Simulation summary

compound	space group	case	method	remark	result	expt.
orthorhombic VNiPt	Ama2	-	r²SCAN	-	net spin moment 0.0 μB/atom	-
tetragonal Hf₃H₂S₂	I4̄m2	-	r²SCAN	-	cell volume per atom 14 Å3/atom	-
Ca2LaGa3ZrSi2O14	C2	(100) surface, against: SiC	band alignment (HSE06, as a correction to r²SCAN)	-	ΔE_c vs cubic SiC (HSE06) 1.93 eV; hole barrier height Φ_h from cubic-phase SiC (HSE06) 1.75 eV; lowest carrier injection barrier from cubic-phase SiC calculated with HSE06 for the lowest-energy facet 1.75 eV	-
rhombohedral In₂Ti₄N₃	R3̄m	-	r²SCAN	-	G 97.5 GPa; E 245 GPa	-
triclinic ordered CuIn₀.₅Al₀.₅Se₁.₅S₀.₅	P1	substitutional Ni on the Cu site (Ni_Cu)	r²SCAN, against HSE06's band edges	-	depth of the donor charge transition level from the CBM 0.85 eV; trap depth of the deepest defect level, relative to the nearest band edge 0.74 eV	-
Ba3SnS	Pnma	(201) surface	r²SCAN+rVV10	may be polar	surface energy γ 0.6 J/m²	-
trigonal Mg₂Al₄C₄H	P3m1	spin polarization neglected	r²SCAN	-	cell volume per atom 11 Å3/atom	-
tetragonal TiNiAu	P4/nmm	(110) slab, spin polarization neglected	r²SCAN+rVV10	-	surface energy γ 1.9 J/m²	-
orthorhombic Cu₄S₃	P2₁2₁2	(011) slab	r²SCAN	-	surface energy γ 0.5 J/m²	-
monoclinic Zr₂Pd₂CuAu₃	P2₁/m	-	r²SCAN	-	cell volume per atom 17 Å3/atom	-
orthorhombic As₂Te₃	Pnn2	-	r²SCAN+rVV10	-	G 13 GPa; E 32 GPa	-
tetragonal AgCu₁₅InB₁₅S₃₂	P4̄	(110) slab	r²SCAN	-	surface energy γ 0.3 J/m²	-
Magnéli phase V5O9	P-1	-	r²SCAN	-	net spin moment 0.5 μB/atom	-
Tl12Ru12O41	P3m1	-	r²SCAN	the crystal is unstable	decomposition energy per O₂ released 0.28 eV per molecule	-
monoclinic W₄Mo₄Re₃Si₂₂	Cm	-	r²SCAN	-	net spin moment 0.0 μB/atom	-
cubic Th₂Pd₆B	Fm3̄m	-	r²SCAN	-	cell volume per atom 18 Å3/atom	-
tetragonal ordered Ge₀.₂Si₀.₈	P4₁2₁2	-	HSE	-	theoretical energy band gap 1.8 eV	Ge0.2Si0.8 (alloy, amorphous): optical gap = 1.62 eV (film, hydrogenated (a-Si1-xGex:H), glow discharge)
trigonal Zr₅CdP₄Te₂	P3̄m1	-	r²SCAN	-	ΔE_f -1.2 eV/atom	-
cerium brannerite (CeTi₂O₆)	-	-	r²SCAN+U	-	crystallographic density D_x 4.91 g/cm3; energy above the lowest-energy combination of other phases 7 meV per atom	-
monoclinic ZrNiGa₂₃Al₈Sb₃₂	Cm	-	r²SCAN+rVV10	-	net spin moment 0.0 μB/atom	-
cubic ZrCu₄Cd	F4̄3m	(311) slab	r²SCAN	-	surface energy γ 1.8 J/m²	-
rhombohedral Nb₂CSe₂	R3̄m	-	r²SCAN	-	net spin moment 0.0 μB/atom	-
tetragonal CaYPt₂Sb₂	P4̄m2	-	r²SCAN	-	cell volume per atom 24 Å3/atom	-
triclinic Bi₁₇W₃O₃₄	P1	neutral O vacancy (V_O)	r²SCAN+U	-	total magnetic moment difference (cell with one vacancy minus perfect cell) 0.00 μB	-
monoclinic Mg₂₄Zn₄CrV₃O₃₂	C2/m	-	r²SCAN+U	-	crystallographic density D_x 4.27 g/cm3; energy above the lowest-energy combination of other phases 68 meV per atom	-
tetragonal TiVC₂	I4₁/amd	-	r²SCAN	-	crystallographic density D_x 5.38 g/cm3; energy above the lowest-energy combination of other phases 38 meV per atom; atomization energy per atom 6.90 eV/atom; D(E_F) 0.31 per eV per atom	-
cubic ThTe₃O₈	Ia3̄	-	HSE	-	cell volume per atom 18 Å3/atom	-
rhombohedral Ir₂O₃	R3̄c	-	r²SCAN	-	net spin moment 0.0 μB/atom	-
NiRuSi2	P21	-	r²SCAN	-	crystallographic density D_x 7.47 g/cm3; energy above the lowest-energy combination of other phases -4 meV per atom; atomization energy per atom 5.66 eV/atom; D(E_F) 0.10 per eV per atom	-
orthorhombic NdCuO₃	Pbcm	-	HSE	4f levels left out	theoretical energy band gap 2.4 eV	-
triclinic BeCd₇Si₈As₁₂P₄	P1	-	B3LYP	-	crystallographic density D_x 4.49 g/cm3; energy above the lowest-energy combination of other phases 39 meV per atom	-
Sr4PbO5	I4	-	HSEsol	-	theoretical energy band gap 3.5 eV	-